Simulation summary

## Ga2Rh (Pnma)
DFT (r2SCAN) results
rhodium 4d occupation number per atom: 8.4
Rh 4d-band center vs. EF (occupied states): -2.85 eV
gallium 4s occupation number per atom: 1.0
Ga 4s-band center vs. EF (occupied states): -6.82 eV
gallium 4p occupation number per atom: 2.0
Ga 4p-band center vs. EF (occupied states): -4.15 eV